[r2SCAN+U] Sr₂YCu₂MnO₇ (space group #46): magnetization M = 0.31 Bohr magnetons per atom
[r2SCAN+U] Mn2VF6 (space group P42/mnm): magnetization M = 0.00 Bohr magnetons per atom
[r²SCAN] V₃Fe₈Al (space group #156): magnetization M = 0.96 Bohr magnetons per atom
[r2SCAN+U] MnPt₃O₆ (space group #65): magnetization M = 0.00 Bohr magnetons per atom
[r²SCAN] Zr₂CoCuSn₂ (space group #156): magnetization M = 0.00 Bohr magnetons per atom
[r2SCAN+rVV10] Ag2PbNpCl8 (space group P-1): magnetization M = 0.25 Bohr magnetons per atom
[r²SCAN] Ba₂BiNpO₆ (space group #12): magnetization M = 0.00 Bohr magnetons per atom
[r²SCAN] Na₃Sr(BO₃)₂ (space group #164): magnetization M = 0.08 Bohr magnetons per atom
[r²SCAN] Sr₃Cu₂O₄Cl₂ (space group #139): magnetization M = 0.00 Bohr magnetons per atom
[r2SCAN+U] NiSO₄ (space group #62): magnetization M = 0.00 Bohr magnetons per atom
[r²SCAN] VMn5Ga4 (space group P4/mmm): magnetization M = 0.81 Bohr magnetons per atom
[r2SCAN+rVV10] Cs₂Ce₂CrSe₆ (space group #12): magnetization M = 0.36 Bohr magnetons per atom
[r²SCAN] NbCoRuZn (space group F-43m): magnetization M = 0.00 Bohr magnetons per atom
[r²SCAN] Sc4FeSe (space group Pnma): magnetization M = 0.00 Bohr magnetons per atom
[r2SCAN+rVV10] C₁₂H₁₀CoN₈ (space group #2): magnetization M = 0.00 Bohr magnetons per atom
[r2SCAN+rVV10] CsGdSiS₄ (space group #19): magnetization M = 0.00 Bohr magnetons per atom
[r²SCAN] CsCrH₃ (space group #194): magnetization M = 0.00 Bohr magnetons per atom
[r²SCAN] V5MoMn4 (space group P4/mmm): magnetization M = 0.00 Bohr magnetons per atom
[r2SCAN+U+rVV10] Cr₂MoO₈ (space group #8): magnetization M = 0.00 Bohr magnetons per atom
[r²SCAN] YCo₉Ge₄ (space group #140): magnetization M = 0.84 Bohr magnetons per atom
[r²SCAN] NaNpO(PO4) (space group C2/c): magnetization M = 0.38 Bohr magnetons per atom
[r²SCAN] MgCrSe₂ (space group #123): magnetization M = 0.00 Bohr magnetons per atom
[r²SCAN] SrFe₂OS₂ (space group #59): magnetization M = 0.00 Bohr magnetons per atom
[r2SCAN+U] LiNiTc₂O₈ (space group #164): magnetization M = 0.08 Bohr magnetons per atom